Calculated properties

InAl3N4 (space group R3m), Ga substituting for Al (site 1 of 3), 1 out of 12; GW (G0W0 from r2SCAN); calculated widest DOS gap near the Fermi level E_F 2.566 eV; calculated E_LUMO − E_HOMO 2.566 eV
SrMgNiGa (space group R3m), (11-20) surface, 8.5 Å film; PBEsol; work function φ 3.31 eV
ScSeS (space group P-1), neutral Sc vacancy, pure-element reservoirs, 36-atom supercell; PET-MAD-S 1.6 (machine-learned potential); formation enthalpy 7.43 eV
Zr4RhCo (space group I422), neutral B interstitial, 24-atom supercell; r2SCAN+SOC; density of states within about 0.4 eV of the Fermi energy 0.996 states/eV per atom
Cs2RbScF6 (space group Fm-3m), (110) surface, 9.9 Å film; HSE06; average nearest-neighbor distance 2.292 Å; vertical distance between the film's topmost and bottommost nuclei 9.078 Å; smallest interatomic separation 1.975 Å
(11-20) BaGaGeH surface (space group P3m1), 4.3 Å thick layer; r2SCAN; EA 2.86 eV
LaCuO3 (space group R-3c), Mo substituting for Cu, 1 in 8; r2SCAN (remark: doubtful); substitutional energy -5.98 eV
BaPdCl4 (space group Pbcn), Ga substituting for Pd, 1 in 4; MS-PBEl (remark: doubtful); calculated widest DOS gap near the Fermi level E_F 0.798 eV
TiMo4S8Se2 (space group Cm), ultrathin sheet, 2L; r2SCAN+D3(BJ); average nearest-neighbor distance 2.413 Å; z_max − z_min of the atomic positions 9.398 Å; mean interlayer spacing ⟨d⟩ 6.129 Å
CrRh (space group P4/mmm), (110) surface, 9.2 Å film; r2SCAN; density of states within about 0.2 eV of the Fermi energy 1.111 states/eV per atom; degree of spin polarisation around E_F 58.64 %; largest atomic spin magnetic moment 3.633 μB
YCu2P2 (space group P4/nmm); PBEsol; density of states within about 0.4 eV of the Fermi energy 0.254 states/eV per atom
Mo2Rh5Co (space group Amm2), neutral N interstitial, 32-atom supercell; PBEsol; maximum host-atom displacement 0.166 Å
In6NPAs4 (space group Pm), Si substituting for As (site 2 of 4), 1 out of 8; r2SCAN; lattice parameter along the a axis 5.906 Å; cell parameter along the b axis 4.077 Å; lattice parameter c 12.63 Å; ⟨d_NN⟩ (dopant site, 4-fold coordination) 2.581 Å; ΔV_atom/V_atom -0.454 %
NbTe4 (space group P4/mcc); HSE06; formation energy -0.39 eV/atom
HfNiSi3 (space group Cmmm); r2SCAN; lattice parameter along the a axis 3.881 Å; cell parameter along the b axis 20.12 Å; lattice parameter c 3.763 Å; ρ 7.266 g/cm3; average nearest-neighbor distance 2.314 Å; smallest interatomic separation 2.147 Å
MgNi3 (space group P-4m2); r2SCAN; formation energy -0.06 eV/atom
YAgSSe (space group R-3m), P substituting for S, 1 out of 8; HSE06 (remark: doubtful); calculated widest DOS gap near the Fermi level E_F 0.791 eV
MgSn2 (space group R32), In substituting for Mg, 1 out of 8; r2SCAN (remark: doubtful: it includes the strain energy of another functional's geometry); substitutional energy 0.20 eV
HfTaS3Se (space group Pm); rVV10; formation energy -1.29 eV/atom
Mg6Y2Zr (space group P6/mmm); LDA; calculated band-gap energy 0.00 eV
MgCd6ZnSe8 (space group P-42m), neutral Cd vacancy (site 2 of 3), 32-atom supercell; TM (remark: doubtful: the moment doesn't fit the electron count, so bands are partly filled on this k-mesh); calculated widest DOS gap near the Fermi level E_F 1.022 eV; calculated E_LUMO − E_HOMO 0.000 eV
Ba3Ag2Sn2 (space group C2/m); HSE12; density of states within about 0.2 eV of the Fermi energy 0.440 states/eV per atom
L12 PdCu3 (space group Pm-3m), Re substituting for Pd, 1 out of 8; LDA; density of states within about 0.4 eV of the Fermi energy 0.504 states/eV per atom
Sr2NiCuP2 (space group P-6m2), neutral P vacancy (next to 3 Cu), 24-atom cell; vdW-DF-cx (remark: doubtful); density of states within about 0.4 eV of the Fermi energy 0.428 states/eV per atom
(100) Ni2CuAl surface (space group I4/mmm), 9.3 Å thick layer; r2SCAN; average nearest-neighbor distance 2.437 Å; vertical distance between the film's topmost and bottommost nuclei 7.490 Å; smallest interatomic separation 2.399 Å
(010) Mn2Fe3Al3 surface (space group Immm), 7.9 Å thick layer; r2SCAN (remark: doubtful: it includes the strain energy of another functional's geometry); surface energy γ 2.16 J m⁻²
Zr2Pt3Se10 (space group P-3m1); rVV10; density of states within about 0.4 eV of the Fermi energy 0.209 states/eV per atom
HfZr2S2Se4 (space group Cm); optB88-vdW (remark: doubtful: it includes the strain energy of another functional's geometry); formation energy -1.56 eV/atom
Ti2TaGe2 (space group P4/mbm), neutral Ta vacancy, 30-atom supercell; r2SCAN; density of states within about 0.4 eV of the Fermi energy 0.555 states/eV per atom
Co5Pd (space group P4/mmm); MS-B86bl; magnetic moment 1.53 μB per atom
NiC4N2H8O4 (space group C2/m), Cl substituting for O, 1 out of 8; HSE06 (remark: doubtful: it includes the strain energy of another functional's geometry); substitutional energy 3.22 eV
Hg2Zn3Se2Te3 (space group R3m); PBEsol; calculated band-gap energy 0.00 eV